[vdW-DF3-opt2] In6NP4As (P3m1): calculated gap between filled and empty levels = 0.000 eV
[PBEsol] ScMnSi (P4/nmm), (100) surface, 3.7 Å film: net moment = 0.59 μB/atom
[r²SCAN] Pt5Ta(0 1 0) surface (Cmmm), film thickness 5.9 Å: work function = 4.88 eV
[r²SCAN+rVV10] Fr2TeS2 (Cmc2_1) (remark: doubtful: it includes the strain energy of another functional's geometry): energy of formation = -1.01 eV/atom
[rVV10] Hf4S7Se (Cm), sheet, 2 layers: ionization energy = 6.27 eV
[PBEsol] Sc2FeAl4Ge2 (I4/mmm), (001) surface, 9.4 Å film: work function = 3.47 eV
[HSE06] WO3 (P-42_1m), Zr_W defect, 1/8 substitution (remark: doubtful: it includes the strain energy of another functional's geometry): substitution energy = 2.07 eV
[r²SCAN0] CuLuO2 (P6_3/mmc), He_i^{0} defect, periodic cell with 32 atoms: calculated widest gap near the Fermi level = 4.595 eV, calculated gap between filled and empty levels = 4.595 eV
[rVV10] WSnS4 (Pmmn), sheet, 3 layers: density of states within about 0.2 eV of the Fermi level = 0.368 states/eV per atom
[r²SCAN] Ga8NiMg2 (Cmmm), Al_Ga defect (site 2 of 3), 1/24 substitution: substitution energy = 0.02 eV
[r²SCAN] Co2NbB2 (Cmc2_1): lattice constant a = 3.201 Å, lattice constant b = 9.509 Å, lattice constant c = 6.308 Å, density = 8.038 g/cm³, mean distance to the nearest neighbour = 2.046 Å, shortest distance between two atoms = 1.841 Å
[rVV10] trirutile Ta2ZnO6, Ru_Ta defect, 1/8 substitution: net spin moment of the cell = 3.009 μB, largest spin moment on one atom = 1.908 μB
[PBEsol] KCs2I3(11-20) surface (P-3m1), film thickness 10.5 Å: ionization energy = 5.27 eV
[r²SCAN+D3(BJ)-ATM] InSc3S (Pm-3m), In_S^{0} defect, 40-atom supercell, referenced to the pure elements (remark: doubtful): defect formation energy = 7.16 eV
[HSE06] ZnCu2SiSe4 (P1): calculated band gap = 1.46 eV; vs lab value: ZnCu2SiSe4 (wurtz-stannite, Pmn21): band gap 2.2 eV (300 K, indirect)
[r²SCAN+rVV10] HgMnRb2Cl6 (Fm-3m) (remark: not the ground state): net moment = 0.50 μB/atom
[r²SCAN] TiRb2Cl4Br2(1 0 0) surface (I4/mmm), film thickness 3.6 Å: surface energy = 0.13 J/m2
[PBEsol] AlRu4Ti3(1 0 0) surface (I4/mmm), film thickness 6.4 Å: surface energy = 2.84 J/m2
[PBEsol] BiLaO3(1 0 0) surface (Pnma), film thickness 6.5 Å: ionization energy = 5.42 eV
[MACE-MPA-0 (machine-learned potential)] Nb2V5Mo5 (C2/m), neutral V vacancy (next to 6 Mo, 4 Nb and 4 V), 36-atom cell, from the pure elements: defect formation energy = 3.45 eV
[HSE06] Tl2LaAcTeSe3 (Pm): mean distance from Se to its 6 nearest neighbours = 3.271 Å, mean distance from Te to its 6 nearest neighbours = 3.333 Å
[PBEsol] AlMoSb (I4mm): elastic constant C33 = 311.1 GPa, elastic constant C44 = 139.0 GPa, Poisson's ratio (Hill average) = 0.188, longitudinal speed of sound in a polycrystal = 6.323 km/s, transverse speed of sound in a polycrystal = 3.920 km/s, elastic Debye temperature = 501.8 K
[TM] Al6Fe (Cmcm), Co_Al defect (site 3 of 3), 1/24 substitution (remark: doubtful: it includes the strain energy of another functional's geometry): substitution energy = 0.22 eV
[r²SCAN] VAu3Se4 (P-43m): energy of formation = -0.28 eV/atom